DFT results

formula & case & theory & remark & result \\
\hline
amorphous In-Ga-Zn oxide (In:Ga:Zn = 5:1:3) & In atom (neighbours O at 2.18, 2.19, 2.19, 2.21 and 2.23 Å; H at 1.96 Å; nearest metal In at 3.05 Å; 1.96 Å from the defect) at interstitial H (charge -1; as H on metal; nearest metals In at 2.0 Å, In at 2.0 Å, Zn at 2.6 Å, Zn at 3.0 Å and Ga at 3.2 Å) & r²SCAN & such values missed their lab check, which had only other elements; a learned potential made the glass; usually not the lowest form at this charge & QCC C_Q for In-115 114 MHz; EFG tensor asymmetry 0.76 \\
amorphous 4:1:1 indium-gallium-zinc oxide & In atom (with a share of the trapped electrons; neighbours O at 2.10, 2.18, 2.21 and 2.39 Å; nearest metal In at 2.92 Å; 1.88 Å from the defect) at an O vacancy (charge 0; the missing O was bonded to 4 In; nearest metals In at 1.9 Å, In at 2.2 Å, In at 2.3 Å, In at 2.7 Å and In at 3.9 Å) & HSE06 on r2SCAN geometries & such values missed their lab check, which had only other elements; a learned potential made the glass; the sign means little, as η is near 1 & QCC C_Q for In-115 180 MHz; EFG tensor asymmetry 0.98 \\
amorphous In-Zn-O with In:Zn = 5:1 & In atom (bonded to 6 O; 3.08 Å from the defect) at interstitial H (charge +1; as a hydroxyl; nearest metals Zn at 2.4 Å, In at 2.6 Å, In at 2.7 Å, In at 3.0 Å and In at 3.1 Å) & HSE06 on r2SCAN geometries & such values missed their lab check, which had only other elements; a learned potential made the glass & QCC C_Q for In-115 -314 MHz \\
amorphous In-Ga oxide (In:Ga = 1:2) & In atom (bonded to 5 O; to 6 O without the defect; 2.50 Å from the defect) at an O vacancy (charge 0; the missing O was bonded to 2 In and 1 Ga; nearest metals Ga at 1.4 Å, In at 2.1 Å, In at 2.5 Å, Ga at 2.9 Å and Ga at 3.3 Å) & HSE06 on r2SCAN geometries & such values missed their lab check, which had only other elements; a learned potential made the glass & QCC C_Q for In-115 179 MHz \\
amorphous In-Ga-O with In:Ga = 3:1 & In atom (bonded to 4 O at 2.00 to 2.22 Å), quenched structure 7, no defects & r²SCAN & such values missed their lab check, which had only other elements; a learned potential made the glass & QCC C_Q for In-115 -417 MHz; EFG tensor asymmetry 0.75 \\
amorphous 3:2:1 indium-gallium-zinc oxide & In atom (bonded to 5 O; 3.88 Å from the defect) at an O vacancy holding one H (charge -1; as H on metal; the missing O was bonded to 2 In and 2 Ga; nearest metals Ga at 1.6 Å, In at 2.1 Å, Ga at 2.2 Å, In at 2.8 Å and Zn at 3.4 Å) & LAK on r2SCAN geometries & such values missed their lab check, which had only other elements; a learned potential made the glass; it may ionize in a larger cell; metals trap two of the electrons, and in HSE06 such forms are almost never as stable as charge +1 & QCC C_Q for In-115 157 MHz \\
amorphous In-Ga-Zn oxide (In:Ga:Zn = 2:3:1) & In atom (bonded to 6 O at 2.08 to 2.41 Å) (the higher in coupling of 2 such), defect-free, quenched sample 5 & r²SCAN & such values missed their lab check, which had only other elements; a learned potential made the glass & QCC C_Q for In-115 389 MHz; EFG tensor asymmetry 0.07 \\
amorphous 2:1:3 indium-gallium-zinc oxide & In atom (bonded to 4 O; 3.23 Å from the defect) at an O vacancy (charge 0; the missing O was bonded to 3 In and 1 Zn; nearest metals In at 1.7 Å, Zn at 1.9 Å, In at 2.5 Å, In at 2.6 Å and In at 3.2 Å) & HSE06 on r2SCAN geometries & such values missed their lab check, which had only other elements; a learned potential made the glass; includes a lasting rearrangement of the glass & QCC C_Q for In-115 -346 MHz \\
amorphous In-Zn-O with In:Zn = 2:1 & In atom (bonded to 5 O; 3.17 Å from the defect) at interstitial H (charge +1; as a hydroxyl; nearest metals Zn at 2.4 Å, In at 2.8 Å, In at 2.8 Å, In at 2.9 Å and In at 3.2 Å) & HSE06 on r2SCAN geometries & such values missed their lab check, which had only other elements; a learned potential made the glass; the sign means little, as η is near 1 & QCC C_Q for In-115 214 MHz \\
amorphous 2:1:1 indium-gallium-zinc oxide & In atom (bonded to 6 O; to 7 O without the defect; 2.25 Å from the defect) at an O vacancy (charge 0; the missing O was bonded to 3 In and 1 Zn; nearest metals In at 1.8 Å, Zn at 2.1 Å, In at 2.3 Å, In at 2.3 Å and Ga at 3.3 Å) & HSE06 on r2SCAN geometries & such values missed their lab check, which had only other elements; a learned potential made the glass; the sign means little, as η is near 1 & QCC C_Q for In-115 239 MHz \\
amorphous In-Ga-O with In:Ga = 1:1 & In atom (bonded to 5 O; 3.57 Å from the defect) at an O vacancy holding one H (charge +1; as H on metal; the missing O was bonded to 1 In and 2 Ga; nearest metals Ga at 1.9 Å, In at 2.3 Å, Ga at 2.8 Å, In at 3.5 Å and In at 3.6 Å) & r²SCAN & such values missed their lab check, which had only other elements; a learned potential made the glass & QCC C_Q for In-115 421 MHz; EFG tensor asymmetry 0.18 \\
amorphous In-Zn oxide (In:Zn = 1:1) & In atom (bonded to 5 O; 2.83 Å from the defect) at an O vacancy (charge +2; the missing O was bonded to 2 In and 2 Zn; nearest metals Zn at 2.4 Å, In at 2.5 Å, Zn at 2.7 Å, In at 2.8 Å and Zn at 2.9 Å) & r²SCAN & such values missed their lab check, which had only other elements; a learned potential made the glass & QCC C_Q for In-115 -98 MHz; EFG tensor asymmetry 0.82 \\
amorphous 3:1:1 indium-gallium-zinc oxide & In atom (bonded to 6 O at 2.08 to 2.52 Å), quenched structure 8, no defects & r²SCAN & such values missed their lab check, which had only other elements; a learned potential made the glass & QCC C_Q for In-115 209 MHz; EFG tensor asymmetry 0.32 \\
amorphous In-Ga oxide (In:Ga = 2:1) & In atom (bonded to 6 O; 3.22 Å from the defect) at an O vacancy (charge +2; the missing O was bonded to 2 In and 1 Ga; nearest metals Ga at 2.6 Å, In at 2.6 Å, In at 2.8 Å, In at 3.2 Å and In at 3.4 Å) & HSE06 on r2SCAN geometries & such values missed their lab check, which had only other elements; a learned potential made the glass; includes a lasting rearrangement of the glass; the sign means little, as η is near 1 & QCC C_Q for In-115 -201 MHz \\
amorphous 1:4:1 indium-gallium-zinc oxide & In atom (bonded to 6 O; to 5 O without the defect; 3.04 Å from the defect) at an O vacancy (charge +2; the missing O was bonded to 2 Ga and 1 Zn; nearest metals Zn at 2.0 Å, Ga at 2.3 Å, Ga at 2.6 Å, In at 3.0 Å and Ga at 3.7 Å) & HSE06 on r2SCAN geometries & such values missed their lab check, which had only other elements; a learned potential made the glass; includes a lasting rearrangement of the glass & QCC C_Q for In-115 -364 MHz \\
amorphous In-Zn-O with In:Zn = 1:5 & In atom (bonded to 6 O at 2.06 to 2.31 Å), quenched structure 3, no defects & r²SCAN & such values missed their lab check, which had only other elements; a learned potential made the glass & QCC C_Q for In-115 -257 MHz; EFG tensor asymmetry 0.40 \\